formula, system, method, remark, shortest N_ads–Ta_surf bond distance [Å]
"atomic N adsorbed on bare cubic TaN(100), distorted", coverage 0.65 per nm², vdW-DF2, "may include a relaxation of the slab itself; the thin slab distorts; the surface is metastable, as it has a lower form; a bond of the surface opens", 1.74